DD-PBE0 on HSE06 geometries predicts that the tin-vacancy pair (Sn_Ga–Va_N) in GaN (charge +1, spin 1/2, about C1 symmetry, nucleus: Ga with 4 N at 1.93 to 1.95 Å, 6.51 Å from the atom with the most spin) has a ⁶⁹Ga quadrupole coupling constant of -5.25 MHz and an atomic spin population (Voronoi partitioning) of 0.006 electrons.